{"compound": "gas-phase reaction Ta(OH)2Cl3 + H2O → Ta(OH)3Cl2 + HCl", "method": "r2SCAN-D4//ωB97X-D3(BJ)", "remark": "the same calculation in ωB97M-V missed its lab check on transition metals' reaction enthalpies", "reaction enthalpy at 298 K [kJ/mol]": -0.1}
{"compound": "interstitial hydrogen impurity just beneath the (100) face of rhodium", "system": "least strongly bound atom of the H adlayer (10.4 nm⁻², 6 per cell), lowest-energy site at a depth of 2.15 to 4.3 Å, other adatoms remaining on the surface", "method": "BEEF-vdW on rescaled rev-vdW-DF2 geometries", "remark": "the same calculation in rev-vdW-DF2 missed its lab check on pure metals", "energy relative to H on the surface [eV]": 0.69}
{"compound": "IrCl(CO)3 adsorbed on Al/Ir-terminated IrAl(110) precovered with 7.8 H per nm²", "system": "1.02 nm² cell", "method": "rev-vdW-DF2", "remark": "a bond is so stretched that an adsorbate may be little more than its pieces; an adsorbed state may be short-lived", "longest C-O bond length within the adsorbate [Å]": 1.20}
{"compound": "B1-phase AlN with Li occupying 4.17% and Ta occupying 4.17% of cation sites", "system": "cell and ions relaxed to zero stress, single Al44Li2Ta2N48 SQS cell", "method": "r2SCAN+rVV10", "effective coordination number of Al": 5.9, "mean bond length of Al [Å]": 2.020, "effective coordination number of Ta": 5.8, "mean bond length of Ta [Å]": 2.054, "effective coordination number of Li": 5.8, "mean bond length of Li [Å]": 2.121}
{"compound": "beta-Si3N4", "system": "Se replacing N (Se_N), charge +2, spin 1/2, on the N site with 3 Si at a mean 1.73 Å, about C3h symmetry, nucleus: Se with 3 Si at 2.25 Å, part of the defect and with the most spin", "method": "PBEsol on HSE06 geometries", "remark": "the isotropic part lacks core polarization; in a test radical the isotropic part was over 25% off the all-electron value", "isotropic ⁷⁷Se hyperfine coupling a [MHz]": 75.9, "axial ⁷⁷Se hyperfine coupling b (A∥ = a + 2b) [MHz]": 281}
{"compound": "tetragonal MgZnSe2", "space_group": "P-4m2", "system": "Co replacing Zn (Co_Zn), atomically ordered alloy", "method": "HSE06", "distance from the Co atom to its nearest neighbour, Se (charge 0) [Å]": 2.45, "displacement of the Co atom from the lattice site (charge 0) [Å]": 0.00, "distance from the Co atom to its nearest neighbour, Se (charge -1) [Å]": 2.43, "displacement of the Co atom from the lattice site (charge -1) [Å]": 0.13}
{"compound": "atomic H adsorbed on Al/Sc-terminated Al3Sc(111) precovered with 2.5 acac per nm²", "system": "2.03 nm² cell, acac: acetylacetonate", "method": "r2SCAN+rVV10//rev-vdW-DF2", "remark": "the same calculation in rev-vdW-DF2 missed its lab check on clean surfaces", "formation energy (against H2(g)) [eV]": -0.36}
{"compound": "monoclinic HfO2(-111) ALD starting surface with 2.3 terminal hydroxyls and 2.3 bridging hydroxyls (OH) per nm²", "system": "reaction O-H* + Mn(EtCp)2 → O-Mn(EtCp)* + EtCpH (first ligand exchange), surface supercell of 1.31 nm²", "method": "transition-state theory on ωB97M-V//r2SCAN+rVV10", "remark": "r2SCAN+rVV10 missed its lab check on barriers; a lower path may exist; crowded by its periodic images", "log10 of the rate constant of crossing the barrier in s⁻¹ (from the adsorbed state, 100 °C)": 3.9, "log10 of the rate constant of crossing the barrier in s⁻¹ (from the adsorbed state, 200 °C)": 5.9, "log10 of the rate constant of crossing the barrier in s⁻¹ (from the adsorbed state, 300 °C)": 7.2, "log10 of the rate constant of crossing the barrier in s⁻¹ (from the adsorbed state, 400 °C)": 8.1}
{"compound": "reaction SiH2I2* → SiHI2* + H* on Si-terminated CoSi2(111) precovered with 2.7 Me-amd per nm²", "system": "1.49 nm² cell, Me-amd: N,N'-dimethylacetamidinate", "method": "r2SCAN+rVV10//rev-vdW-DF2", "remark": "the same calculation in rev-vdW-DF2 missed its lab check on clean surfaces' barriers; the layer has a lower arrangement that the search missed; the barrier may be too low, as DFT didn't follow the whole path", "activation barrier from the adsorbed reactant [eV]": 0.48, "energy of the transition state relative to the gas-phase reactant [eV]": -0.24}
{"compound": "NH3-assisted hydrolysis of the Ge–Si bond in the SiGe cluster model GeH(SiH3)(OH)-SiH3 in aqueous solution", "system": "1 M etchant, 3 more waters treated explicitly, direct channel with no intermediate adduct, distinct from the lowest-lying path found", "method": "ωB97M-V/C-PCM//B3LYP-D4", "remark": "this method missed its lab check; ωB97M-V's barriers for Ge and SiGe are far above those from measured etch rates", "Gibbs energy barrier at 25 °C (largest rise from the reactants or any minimum reached first) [kJ/mol]": 127.6}
{"compound": "alpha-Al2O3", "space_group": "R-3c", "system": "C on O's site next to Ge on Al's site, charge 0, spin 1/2, about C1 symmetry, nucleus: Ge with 1 C at 1.83 Å and 5 O at 1.88 to 2.09 Å, part of the defect, 1.83 Å from the atom with the most spin", "method": "r2SCAN on HSE06 geometries", "quadrupole coupling eQVzz/h of ⁷³Ge [MHz]": 78.9, "net spin on the atom (in its Voronoi cell) [electrons]": 0.009}
{"compound": "In-Zn-O in the amorphous phase (In:Zn at. ratio 1:3)", "system": "O atom (neighbours Zn at 1.91 Å (which has 4 O), Zn at 2.02 Å (5 O), In at 2.07 Å (3 O); 3.0 Å from the defect) at an O vacancy holding one H (charge -1; as H on metal; the missing O was bonded to 3 In and 1 Zn; nearest metals Zn at 1.8 Å, In at 1.9 Å, Zn at 2.0 Å, In at 2.8 Å and In at 3.7 Å)", "method": "HSE06 on r2SCAN geometries", "remark": "such values missed their lab check; a learned potential made the glass; it may ionize in a larger cell; metals trap two of the electrons, and in HSE06 such forms are almost never as stable as charge +1; includes a lasting rearrangement of the glass", "quadrupole coupling C_Q of ¹⁷O [MHz]": 5.86, "field-gradient asymmetry η": 0.32}
{"compound": "bare Re(0001)", "system": "ordered monolayer of the amine C12H27N (R-NH2 → RNH2*, R = dodecyl)", "method": "optB88-vdW on rev-vdW-DF2 geometries", "remark": "not checked against measurements; a small difference, which magnifies errors", "reaction energy per added molecule (on going from 3.81 to 4.36 per nm², negative if favourable) [eV]": -1.6, "reaction energy per added molecule (on going from 4.36 to 5.08 per nm², negative if favourable) [eV]": -1.6}
{"compound": "additional C atom in a-Ti35Al15N50", "system": "one periodic cell, bottleneck saddle of the easiest infinite path, local environment N (1.81 Å), Ti (2.00, 2.02, 2.06, 2.19, 2.24 Å), ZPE-uncorrected", "method": "r2SCAN", "remark": "not checked against measurements; an unconverged hop may be higher; for H in metallic glasses such barriers are mostly above the measured ones; a learned potential made the glass", "activation energy of permeation (per atom, from diamond) [eV]": 3.13}
{"compound": "rutile SnO2", "space_group": "P42/mnm", "system": "Fe on Sn's site, net spin 4 μB at charge 0 and 5 μB at charge -1", "method": "HISS", "mass-weighted displacement ΔQ between the charge states (0/-1) [amu^½ Å]": 1.65, "largest displacement of an atom between the charge states (0/-1) [Å]": 0.13}
{"compound": "cubic Cu", "space_group": "Fm-3m", "system": "foreign Sb atom on the (111) crystal face, Sb dopant occupying a step-edge Cu lattice site, one dopant per 7.6 Å step length, non-reconstructed (332) vicinal slab, 11.7 Å terraces, close-packed B-step with a triangular microfacet", "method": "PBEsol", "remark": "converged only to about 0.04 eV", "change in the work function from the clean surface's [eV]": 0.04}
{"compound": "diffusion of the pair of substitutional Cl and a vacancy on Si sites along the coincidence interface of Si-terminated CoSi2(111) with β-Si3N4(0001)", "system": "domain-matched at 4:1 surface unit cells, 0° twist, Si3N4 carrying strains of -1.2% and -1.2%", "method": "PBEsol", "remark": "the same calculation in r2SCAN missed its lab check; an idealized interface; depends on the coverage, as the cell is narrow", "migration barrier (along [-101]) [eV]": 2.28, "migration barrier (along [1-21]) [eV]": 2.28, "migration barrier in the easiest direction minus the bulk's [eV]": 0.56, "migration barrier in the easiest direction minus the bulk's, plus the segregation energy [eV]": -0.83}
{"compound": "cubic ZnS", "space_group": "F-43m", "system": "tensile loading in the [110] direction, uniaxial stress state", "method": "r2SCAN", "transverse strain (along [001], at 30% tensile strain) [%]": -22.2, "transverse strain (along [001], at 32.5% tensile strain) [%]": -24.0}
{"compound": "an O vacancy with added H near the interface of amorphous Al2O3 on β-Ga2O3(-201)", "system": "3.3 Å into the β-Ga2O3 from interface 1", "method": "r2SCAN", "remark": "one site in one model; the passivant doesn't stay bonded at the defect; not checked against measurements", "binding energy (positive if bound) relative to interstitial H 4.3 Å into the β-Ga2O3 (Fermi level at the VBM of β-Ga2O3) [eV]": -0.61}
{"compound": "AlN", "system": "Hf–Ti complex (Hf_Al–Ti_Al), charge +1, spin 1/2, about Cs symmetry, nucleus: Al with 4 N at 1.87 to 1.91 Å, 2.96 Å from the atom with the most spin, mean of 2 alike", "method": "r2SCAN on HSE06 geometries", "quadrupole coupling eQVzz/h of ²⁷Al [MHz]": 3.65, "net spin on the atom (in its Voronoi cell) [electrons]": 0.003}
{"compound": "In-Ga-O in the amorphous phase (In:Ga at. ratio 1:1)", "system": "In atom (bonded to 6 O; to 5 O without the defect; 2.67 Å from the defect) at interstitial H (charge +1; as a hydroxyl; nearest metals Ga at 2.5 Å, In at 2.7 Å, In at 2.7 Å, Ga at 2.8 Å and In at 3.1 Å)", "method": "HSE06 on r2SCAN geometries", "remark": "such values missed their lab check, which had only other elements; a learned potential made the glass", "quadrupole coupling C_Q of ¹¹⁵In [MHz]": 317}
{"compound": "HCl_ads → Cl_ads + H_ads on Ti5Si3(0001), Si/Ti-terminated", "method": "optB88-vdW//rev-vdW-DF2", "remark": "not checked against measurements; the program warned about an electronic state", "reaction energy (each species adsorbed separately) [eV]": -3.68}
{"compound": "Hf-substituted cubic SrTiO3 (Pm-3m) ([Hf] = 2.1×10²¹ cm⁻³, 12.5% of Ti sites)", "system": "periodic neutral impurities, r2SCAN lattice of the undoped host, spin-orbit coupling neglected", "method": "LAK on r2SCAN geometries", "remark": "not checked against measurements; forms that distort the whole host were lower", "number of free carriers per dopant in the host's bands": 0.00}
{"compound": "a-InGaZnO4 (6.9 OH/nm²)", "system": "band of the bend of OH bonded to In and Zn (the lower in wavenumber of 2 such; one mode per cell) at the reacting site before the step O-H* + AlMe3 → O-AlMe2* + CH4, simulation cell of 1.2 nm²", "method": "PBEsol", "remark": "such values missed their lab check in r2SCAN+rVV10; one small patch, and a learned potential made the glass; less sure, as it couples to atoms that were held", "harmonic wavenumber [cm-1]": 680}
{"compound": "dissociation of adsorbed Al(C2H5)3 into adsorbed Al(C2H5)2 and C2H5 on Al-terminated Al3Ta(110) with 7.2 preadsorbed Cl atoms per nm²", "system": "A = 1.4 nm²", "method": "harmonic transition-state theory on RPBE//rev-vdW-DF2", "remark": "the barrier may be far too high, as the path may not begin at the reactant's lowest pose; the surface itself rearranges; counts from the reactant's rearranged layer; the top may be too high, as its layer is in a higher form than the reactant's; may include a further rebuilding of the surface; any barrier to entering the layer is left out; may be too fast, as any rise to the separated fragments isn't counted", "log10 of the reaction probability per collision from the gas (300 °C, if the layer doesn't block it)": -14.2}
{"compound": "(101)-oriented alpha-cristobalite SiO2 with 4.9 Q3 Si-OH surface sites per nm²", "system": "gain peak (mostly the Si-O stretch of O bonded to Si and Zr) in the infrared difference spectrum (after less before, reacting groups only, field normal to the surface, 20 cm-1 line width) of the step O-SiMe3* + ZrCp(NMe2)3 → O-Zr(C5H5)(NMe2)2* + SiMe3(NMe2) (earlier: SiMe3(NMe2) binds at O-H and loses NMe2 as HNMe2), simulation cell of 1.6 nm²", "method": "r2SCAN+rVV10", "remark": "not checked against measurements; the product may have lower forms", "infrared intensity gained (per cell, as that of one line of the same height) [km/mol]": 380}
{"compound": "HfZrO4", "space_group": "Pc", "system": "Al–F complex (Al_Hf–F_O), polar orthorhombic phase, Hf and Zr in alternate (001) planes, charge +1, spin 1/2, on the O site with 2 Hf and 1 Zr at a mean 2.11 Å, about C1 symmetry, nucleus: O with 1 Al at 1.96 Å, 1 Zr at 2.43 Å and 1 Hf at 2.46 Å, with the most spin", "method": "DD-PBE0 on HSE06 geometries", "remark": "a lower, rearranged state exists", "isotropic ¹⁷O hyperfine coupling a [MHz]": -50.0, "axial ¹⁷O hyperfine coupling b (A∥ = a + 2b) [MHz]": -128, "quadrupole coupling eQVzz/h of ¹⁷O [MHz]": -14.0, "net spin on the atom (in its Voronoi cell) [electrons]": 0.866}
{"compound": "amorphous Ga-Zn oxide (Ga:Zn = 1:1)", "system": "Zn atom (bonded to 4 O; 3.99 Å from the defect) at an O vacancy (charge 0; the missing O was bonded to 2 Ga and 1 Zn; nearest metals Ga at 1.6 Å, Zn at 1.7 Å, Ga at 2.8 Å, Zn at 3.0 Å and Ga at 3.2 Å)", "method": "r2SCAN", "remark": "such values missed their lab check; a learned potential made the glass", "quadrupole coupling C_Q of ⁶⁷Zn [MHz]": 35.5, "field-gradient asymmetry η": 0.03}
{"compound": "one He atom on free-standing monolayer 1H-MoS2 with a vacancy of one Mo and three of its S neighbours (cut from the upper face)", "method": "rev-vdW-DF2 on r2SCAN+rVV10 geometries", "remark": "r2SCAN+rVV10 missed its lab check on the few such cases measured; the defect has reconstructed, with an atom moved to another site", "adsorption energy (in its physisorption well on the upper side, negative if bound) [eV]": -0.024}
{"compound": "Ru(0001), with a full layer of H in fcc hollows", "system": "C atom (bonded to 2 H and C, and to 2 Ru of the surface) of intact adsorbed C2H2, coverage 0.99 per nm²", "method": "r2SCAN+rVV10", "remark": "at best metastable, as a reacted form is lower; a bond of the surface opens", "shortest bond length C-H [Å]": 1.09, "longest bond length C-H [Å]": 1.11, "bond length C-C [Å]": 1.39, "shortest bond length C-Ru (to the surface) [Å]": 2.27, "longest bond length C-Ru (to the surface) [Å]": 2.57, "height above the adsorbate-free surface's top heavy atom [Å]": 2.1}
{"compound": "4H-SiC", "system": "Ni interstitial (Ni_i), 4H stacking, charge +1, 1 unpaired electron, free carriers not scattering phonons, mean over directions", "method": "r2SCAN + T-matrix and Boltzmann transport", "remark": "this method missed its lab check on dopants that give free carriers; the defect's scattering is probably a little low; leaves out scattering by the defect's spin or reorientation; rough, as its electronic state depends on the k-points", "lattice thermal conductivity at 300 K (1e17 defects/cm³) [W/(m K)]": 426, "lattice thermal conductivity at 300 K (1e18 defects/cm³) [W/(m K)]": 408, "lattice thermal conductivity at 300 K (1e19 defects/cm³) [W/(m K)]": 318, "lattice thermal conductivity at 300 K (1e20 defects/cm³) [W/(m K)]": 159}
{"compound": "AlSb", "system": "Ir replacing Al (Ir_Al)", "method": "DD-RSH-CAM", "lowest stable charge [e]": -2}